Relaxed structures from a DFT study of CH2CHN(CH2)CH2 adsorbed on Al-terminated Ni2Al3(10-11)

They can include metastable forms and reference structures, such as a clean host or a free molecule. Learned potentials proposed many of the starting structures, and made any amorphous part.

A slab (Al60C4H7NNi30), relaxed in rev-vdW-DF2 with the first 50 atoms held:
102
Lattice="11.7163 0 0 -5.5533 10.3166 0 0 0 25" pbc="T T F"
Al 5.361 1.13 6
Al 1.908 3.193 6
Al -1.546 5.256 6
Al 6.716 7.32 6
Al 3.262 9.383 6
Al 2.685 0.572 6.107
Al 8.154 1.882 6.054
Al -0.769 2.635 6.107
Al 4.7 3.946 6.054
Al 7.493 4.698 6.107
Al 1.246 6.009 6.054
Al 4.039 6.762 6.107
Al -2.208 8.072 6.054
Al 0.585 8.825 6.107
Al 6.055 10.136 6.054
Ni 9.837 0.777 7.418
Ni 6.383 2.841 7.418
Ni 2.929 4.904 7.418
Ni -0.524 6.967 7.418
Ni -3.978 9.031 7.418
Ni 7.162 0.221 7.528
Ni 3.708 2.284 7.528
Ni 0.254 4.348 7.528
Ni -3.2 6.411 7.528
Ni 5.063 8.474 7.528
Al 2.598 0.427 8.839
Al -0.856 2.49 8.839
Al 7.407 4.553 8.839
Al 3.953 6.617 8.839
Al 0.499 8.68 8.839
Al 5.391 1.179 8.892
Al 8.184 1.932 8.946
Al 1.937 3.243 8.892
Al 4.73 3.995 8.946
Al -1.517 5.306 8.892
Al 1.276 6.059 8.946
Al 6.746 7.369 8.892
Al -2.178 8.122 8.946
Al 3.292 9.433 8.892
Al 6.085 10.185 8.946
Ni 7.074 0.074 10.257
Ni 3.62 2.138 10.257
Ni 0.166 4.201 10.257
Ni -3.287 6.264 10.257
Ni 4.975 8.328 10.257
Ni 0.945 1.582 10.366
Ni 9.207 3.645 10.366
Ni 5.753 5.708 10.366
Ni 2.299 7.771 10.366
Ni -1.155 9.835 10.366
Al 8.089 1.826 11.637
Al 1.226 5.924 11.636
Al -2.243 7.982 11.641
Al 5.996 10.064 11.642
Al 2.62 0.465 11.712
Al 5.425 1.223 11.739
Al -0.852 2.523 11.71
Al 4.644 3.854 11.693
Al -1.468 5.345 11.747
Al 6.787 7.437 11.702
Al 0.526 8.701 11.713
Al 3.308 9.498 11.738
Al 1.956 3.29 11.751
Al 7.43 4.617 11.782
Al 3.993 6.663 11.773
Ni 9.887 0.876 13.243
Ni 0.824 1.39 13.198
Ni 9.07 3.469 13.242
Ni -0.465 7.054 13.244
Ni 2.204 7.564 13.24
Ni -3.918 9.133 13.219
Ni -1.267 9.633 13.189
Ni 6.403 2.925 13.256
Ni 2.996 4.962 13.265
Ni 5.629 5.508 13.261
Al 6.708 7.309 14.333
Al 5.32 1.117 14.403
Al 7.959 1.58 14.387
Al -0.722 2.734 14.45
Al 1.934 3.144 14.429
Al -1.605 5.273 14.425
Al 1.055 5.675 14.379
Al -2.381 7.806 14.424
Al 3.289 9.356 14.408
Al 5.894 9.852 14.423
Al 2.717 0.618 14.476
Al 0.64 8.897 14.458
Al 4.587 3.747 14.653
Al 7.455 4.63 14.697
Al 3.997 6.713 14.68
C 4.858 3.882 16.702
C 7.179 4.683 16.759
C 3.971 6.619 16.799
N 5.765 4.97 17.008
H 5.312 2.947 17.058
H 3.185 5.895 17.05
C 5.325 6.211 17.075
H 3.901 4.028 17.221
H 7.787 5.492 17.188
H 6.096 6.971 17.232
H 3.735 7.616 17.187
H 7.442 3.737 17.258

A slab (Al60C4H7NNi30), relaxed in rev-vdW-DF2 with the first 50 atoms held:
102
Lattice="11.7163 0 0 -5.5533 10.3166 0 0 0 25" pbc="T T F"
Al 5.361 1.13 6
Al 1.908 3.193 6
Al -1.546 5.256 6
Al 6.716 7.32 6
Al 3.262 9.383 6
Al 2.685 0.572 6.107
Al 8.154 1.882 6.054
Al -0.769 2.635 6.107
Al 4.7 3.946 6.054
Al 7.493 4.698 6.107
Al 1.246 6.009 6.054
Al 4.039 6.762 6.107
Al -2.208 8.072 6.054
Al 0.585 8.825 6.107
Al 6.055 10.136 6.054
Ni 9.837 0.777 7.418
Ni 6.383 2.841 7.418
Ni 2.929 4.904 7.418
Ni -0.524 6.967 7.418
Ni -3.978 9.031 7.418
Ni 7.162 0.221 7.528
Ni 3.708 2.284 7.528
Ni 0.254 4.348 7.528
Ni -3.2 6.411 7.528
Ni 5.063 8.474 7.528
Al 2.598 0.427 8.839
Al -0.856 2.49 8.839
Al 7.407 4.553 8.839
Al 3.953 6.617 8.839
Al 0.499 8.68 8.839
Al 5.391 1.179 8.892
Al 8.184 1.932 8.946
Al 1.937 3.243 8.892
Al 4.73 3.995 8.946
Al -1.517 5.306 8.892
Al 1.276 6.059 8.946
Al 6.746 7.369 8.892
Al -2.178 8.122 8.946
Al 3.292 9.433 8.892
Al 6.085 10.185 8.946
Ni 7.074 0.074 10.257
Ni 3.62 2.138 10.257
Ni 0.166 4.201 10.257
Ni -3.287 6.264 10.257
Ni 4.975 8.328 10.257
Ni 0.945 1.582 10.366
Ni 9.207 3.645 10.366
Ni 5.753 5.708 10.366
Ni 2.299 7.771 10.366
Ni -1.155 9.835 10.366
Al 8.11 1.807 11.626
Al 4.671 3.86 11.62
Al 1.191 5.926 11.644
Al -2.253 7.989 11.636
Al 5.993 10.068 11.614
Al 2.607 0.457 11.704
Al 1.985 3.285 11.741
Al 3.976 6.638 11.705
Al 6.759 7.431 11.742
Al 0.509 8.696 11.717
Al 5.414 1.21 11.763
Al -0.829 2.546 11.766
Al 7.444 4.605 11.773
Al -1.497 5.346 11.807
Al 3.307 9.466 11.76
Ni 9.875 0.824 13.207
Ni 0.801 1.387 13.221
Ni 6.409 2.899 13.223
Ni 2.988 4.996 13.212
Ni 5.649 5.49 13.226
Ni 2.199 7.582 13.192
Ni -3.925 9.13 13.21
Ni -1.275 9.653 13.198
Ni 9.104 3.463 13.258
Ni -0.48 7.036 13.286
Al 2.709 0.673 14.449
Al 7.983 1.59 14.361
Al 1.798 3.228 14.411
Al 4.474 3.616 14.367
Al 1.115 5.758 14.42
Al 6.781 7.251 14.415
Al -2.382 7.801 14.39
Al 5.865 9.777 14.351
Al 5.351 1.093 14.467
Al 4.11 6.827 14.452
Al 0.607 8.861 14.474
Al 3.233 9.357 14.463
Al -1.53 5.209 14.603
Al -0.839 2.484 14.665
Al 7.416 4.591 14.659
C 7.582 4.359 16.714
C -1.796 5.073 16.7
C -0.992 2.319 16.771
C 9.372 2.755 17.004
N 8.979 4.017 16.974
H 10.891 1.276 17.066
H 8.568 2.02 17.119
H 6.942 3.532 17.056
H -2.209 6.019 17.073
H -0.201 2.973 17.16
H -0.833 4.874 17.188
H 7.325 5.27 17.274

A slab (Al60C4H7NNi30), relaxed in rev-vdW-DF2 with the first 50 atoms held:
102
Lattice="11.7163 0 0 -5.5533 10.3166 0 0 0 25" pbc="T T F"
Al 5.361 1.13 6
Al 1.908 3.193 6
Al -1.546 5.256 6
Al 6.716 7.32 6
Al 3.262 9.383 6
Al 2.685 0.572 6.107
Al 8.154 1.882 6.054
Al -0.769 2.635 6.107
Al 4.7 3.946 6.054
Al 7.493 4.698 6.107
Al 1.246 6.009 6.054
Al 4.039 6.762 6.107
Al -2.208 8.072 6.054
Al 0.585 8.825 6.107
Al 6.055 10.136 6.054
Ni 9.837 0.777 7.418
Ni 6.383 2.841 7.418
Ni 2.929 4.904 7.418
Ni -0.524 6.967 7.418
Ni -3.978 9.031 7.418
Ni 7.162 0.221 7.528
Ni 3.708 2.284 7.528
Ni 0.254 4.348 7.528
Ni -3.2 6.411 7.528
Ni 5.063 8.474 7.528
Al 2.598 0.427 8.839
Al -0.856 2.49 8.839
Al 7.407 4.553 8.839
Al 3.953 6.617 8.839
Al 0.499 8.68 8.839
Al 5.391 1.179 8.892
Al 8.184 1.932 8.946
Al 1.937 3.243 8.892
Al 4.73 3.995 8.946
Al -1.517 5.306 8.892
Al 1.276 6.059 8.946
Al 6.746 7.369 8.892
Al -2.178 8.122 8.946
Al 3.292 9.433 8.892
Al 6.085 10.185 8.946
Ni 7.074 0.074 10.257
Ni 3.62 2.138 10.257
Ni 0.166 4.201 10.257
Ni -3.287 6.264 10.257
Ni 4.975 8.328 10.257
Ni 0.945 1.582 10.366
Ni 9.207 3.645 10.366
Ni 5.753 5.708 10.366
Ni 2.299 7.771 10.366
Ni -1.155 9.835 10.366
Al 4.665 3.853 11.629
Al 1.183 5.929 11.637
Al -2.254 7.988 11.631
Al 5.995 10.066 11.631
Al 2.604 0.453 11.707
Al 5.413 1.226 11.75
Al 8.102 1.783 11.711
Al 1.978 3.285 11.747
Al 7.412 4.546 11.688
Al 3.962 6.637 11.683
Al 0.516 8.713 11.734
Al 3.328 9.472 11.743
Al -0.832 2.528 11.759
Al -1.51 5.34 11.822
Al 6.767 7.409 11.776
Ni 0.824 1.39 13.217
Ni 3.02 4.992 13.215
Ni 5.632 5.531 13.157
Ni 2.188 7.584 13.177
Ni -3.945 9.126 13.247
Ni -1.274 9.653 13.177
Ni 9.838 0.868 13.259
Ni 6.457 2.897 13.273
Ni 9.135 3.477 13.255
Ni -0.482 7.033 13.294
Al 5.417 1.064 14.428
Al 1.879 3.205 14.425
Al 4.541 3.638 14.385
Al 7.521 4.787 14.382
Al 1.126 5.723 14.387
Al 4.09 6.871 14.422
Al -2.392 7.802 14.374
Al 3.153 9.421 14.406
Al 5.83 9.823 14.366
Al 2.739 0.66 14.453
Al 6.715 7.289 14.491
Al 0.576 8.825 14.514
Al -0.762 2.565 14.626
Al 8.063 1.77 14.721
Al -1.518 5.249 14.671
C -1.054 2.42 16.68
C 8.235 2.038 16.768
C -1.545 5.234 16.835
H 10.692 1.358 16.967
N 9.355 2.945 17.015
C 9.167 4.25 17.108
H -0.514 4.969 17.102
H 7.314 2.499 17.156
H -0.273 2.961 17.23
H -1.811 6.237 17.183
H 8.412 1.094 17.305
H 8.132 4.559 17.283
